DFT results

Formula & Case & Functional & Remark & Result \\
\hline
one B atom on free-standing monolayer 1H-MoS$_{2}$ with O in place of one S of the upper face & binding site reached on arrival from beneath & rev-vdW-DF2 on r2SCAN+rVV10 geometries & bonds of the sheet break open & net spin moment 1 μB \\
near-interface As vacancy in Al$_{2}$O$_{3}$/In$_{0.5}$Ga$_{0.5}$As(110) & 0.6 Å into the In0.5Ga0.5As from interface 1, the upper (110) face of In0.5Ga0.5As against Al2O3, at a site bonded to 1 Al + 2 Ga + 1 In & DFT-HSE06 & one site in one model & net spin moment (charge state +1) 0.00 μB; shortest distance across the vacancy, Ga-In (charge state +1) 2.86 Å \\
Ta-on-Hf substitutional defect near the amorphous HfO$_{2}$/amorphous SiO$_{2}$ heterointerface & within a-HfO$_{2}$, 0.1 Å beyond interface 2, first shell of 7 O & DFT-HSE06 & one site in one model & net spin moment (charge state 0) 1 μB; length of the Ta atom's shortest bond, to O (charge state 0) 1.910 Å; intrinsic atomic orbital (IAO) charge of the Ta atom (charge state 0) 1.62 e; largest Hirshfeld spin of one atom, on Ta (charge state 0) 0.78 μB \\
C on Si's site near the interface of nitrided SiO2 on the polar faces of 4H-SiC & 1.1 Å into the 4H-SiC from interface 2, the C face, (000-1), of 4H-SiC against nitrided SiO2, at a site bonded to 2 C + 2 N & DFT-HSE06 & one site in one model & net spin moment (charge state -2) 0.00 μB; length of the C atom's shortest bond, to C (charge state -2) 1.378 Å; intrinsic atomic orbital (IAO) charge of the C atom (charge state -2) 0.16 e \\
V_N carrying 2 extra H atoms near the Si$_{3}$N$_{4}$/Si(001) heterointerface & 2.1 angstroms inside the Si$_{3}$N$_{4}$ (amorphous) from interface 1 & DFT-HSE06 & one site in one model & net spin moment (charge state 0) 1 μB; largest Hirshfeld spin of one atom, on Si (charge state 0) 0.52 μB \\
O vacancy near the interface of Al$_{2}$O$_{3}$/SiO$_{2}$ on Si(001) & d = 2.2 Å into a-SiO$_{2}$ from the second SiO$_{2}$–Al$_{2}$O$_{3}$ interface (#3), site coordinated by 1 Al and 1 Si & DFT-HSE06 & one site in one model & net spin moment (charge state 0) 0.00 μB; shortest distance across the vacancy, Si-Al (charge state 0) 2.41 Å \\
(V_O + H) near the interface of polar-oriented GaN with overlying SiO$_{2}$ & depth 1.2 Å in a-SiO$_{2}$ from interface 1 with the Ga face (0001) of GaN & DFT-HSE06 & one site in one model & net spin moment (charge state 0) 1 μB; length of the H atom's shortest bond, to Si (charge state 0) 1.533 Å; intrinsic atomic orbital (IAO) charge of the H atom (charge state 0) -0.22 e; largest Hirshfeld spin of one atom, on Ga (charge state 0) 0.51 μB \\